First-principles data

Formula & Symmetry & Functional & Remark & Mass per unit volume [g/cm^3] & experiment \\
\hline
Tl$_2$Cd$_2$(SO$_4$)$_3$ (thallium cadmium sulfate) & P2$_1$3 & r²SCAN & - & 5.43 & - \\
Sc$_6$Ir$_5$Au & Cmmm & r²SCAN & - & 11.6 & - \\
AgPdTi$_2$F$_{11}$ & C2/m & r²SCAN & - & 4.16 & - \\
MgSc$_2$Se$_4$ (magnesium scandium selenide) & I$\bar{4}$2d & r²SCAN & - & 4.30 & - \\
Y$_{10}$Ga$_3$Si$_3$ & P$\bar{6}$2m & r²SCAN & - & 4.79 & - \\
Pb3Ti2O7 & I4/mmm & r²SCAN & - & 8.63 & - \\
Au$_5$In$_2$Sn$_2$ & C2/m & r²SCAN & - & 12.5 & - \\
MnAuAsO & P4/nmm & r²SCAN & elastically unstable & 7.65 & - \\
Ba$_2$Ag$_6$As$_5$ & I4/mmm & r²SCAN & - & 7.28 & - \\
C$_9$H$_{11}$NO$_3$S & P2$_1$/m & r2SCAN+rVV10 & - & 1.45 & - \\
YAs$_3$S$_6$ & P2$_1$/m & r2SCAN+rVV10 & - & 3.76 & - \\
NdFe12B6 & R-3m & r²SCAN & - & 7.25 & - \\
DyCo6Ge6 & P6/mmm & r²SCAN & - & 9.14 & - \\
La2BC2 & C2/m & r²SCAN & elastically unstable & 5.99 & - \\
LaPt$_2$GaAl & P4/nmm & r²SCAN & elastically unstable & 10.7 & - \\
MgAgAuZn2 & Cmcm & r²SCAN & - & 8.76 & - \\
AuIn$_5$Se$_8$ & P$\bar{4}$2m & r2SCAN+rVV10 & - & 5.95 & - \\
Ba$_2$InP$_2$ & Cmc2$_1$ & r2SCAN+rVV10 & - & 4.71 & - \\
TeSe$_2$ & R$\bar{3}$m & r2SCAN+rVV10 & elastically unstable & 5.17 & - \\
RbSbB$_2$O$_6$ & Pmn2$_1$ & r²SCAN & - & 4.04 & - \\
LaTaON$_2$ (lanthanum tantalum oxynitride) & Fmmm & r²SCAN & - & 9.20 & - \\
Ba$_2$Pd$_3$InSb$_4$ & P$\bar{4}$m2 & r2SCAN+rVV10 & - & 7.81 & - \\
Nb$_3$CrMn$_8$ & Cm & r²SCAN & - & 7.32 & - \\
InSbF$_6$ & C2/m & r²SCAN & - & 4.06 & - \\
HgC$_4$N$_2$H$_4$Cl$_2$ & Imma & r2SCAN+rVV10 & elastically unstable & 3.50 & - \\
Rh$_2$HfSn & Fm$\bar{3}$m & r²SCAN & elastically unstable & 12.4 & - \\
Hf3Mn2Zn & P4/mmm & r²SCAN & - & 11.2 & - \\
La$_3$IrSn$_3$Ge$_2$ & P$\bar{6}$2m & r²SCAN & - & 8.13 & - \\
Ag$_6$TeS$_2$ & C2/m & r2SCAN+rVV10 & elastically unstable & 6.40 & - \\
paraelectric potassium selenate & - & r²SCAN & elastically unstable & 3.10 & density 3.07 g/cm³ (298 K) \\
In2Sn5Bi2 & C2/m & r2SCAN+rVV10 & - & 8.18 & - \\
MnRu$_6$Si$_5$ & Cmmm & r²SCAN & - & 8.89 & - \\